Computed values

Q: What does r2SCAN-D4//ωB97X-D3(BJ) give for the NCO⁺ + GeCl3 + 2e⁻ fragmentation channel of gas-phase GeCl3(NCO) under electron impact (remark: not checked against measurements)?
A: The Eth (thermochemical, 0 K) is 15.41 eV.

Q: What does PBEsol on rescaled r2SCAN geometries give for the Rh_Cu + C_i defect complex in copper (Cu) (Fm-3m, cubic) (supercell size: 108 sites) (remark: not checked against measurements; only an order of magnitude, with no vibrational entropy)?
A: The log10 of the equilibrium association constant K = [XY]/([X][Y]) in dilute solution at 100 °C (pair and free-solute concentrations per host atom) is 8.0 and the log10 of the equilibrium association constant K = [XY]/([X][Y]) in dilute solution at 400 °C (pair and free-solute concentrations per host atom) is 4.8.

Task: estimate the transition-state theory on HSE06-D3(BJ)//r2SCAN+rVV10 result for the reaction Si-H* + BuSH → Si-SBu* + H2 (BuSH = butanethiol) on H/Si0.5Ge0.5(100)-(2×1) (two H per dimer, one on each atom) (supercell area 1.22 nm², p_gas = 10 Pa) (remark: not checked against measurements; one random arrangement of the alloy).
Answer: log10 of the rate coefficient for desorption of the gaseous product in s⁻¹ at 250 °C 12.2

Task: estimate the transition-state theory on r2SCAN+rVV10 result for the reaction PCl3 → PCl2* + Cl* on bare Ge(100), with buckled dimers (p(2×2)) (1.28 nm² cell, gas at 10 Pa) (remark: this method missed its lab check on sticking probabilities; a lower path may exist).
Answer: Arrhenius activation energy for reaction from the adsorbed state (250 °C) 0.37 eV, log₁₀ of the Arrhenius prefactor for the surface reaction starting from the adsorbed state, in s⁻¹, at 250 °C 13.0, common logarithm of the forward reaction rate coefficient (per second, from the adsorbed state) at 250 °C 9.4, decadic logarithm of the reverse reaction rate constant, k in s⁻¹, at 250 °C -3.6 and log10 of the forward turnover frequency in s⁻¹ at 250 °C, neglecting the reverse reaction 4.2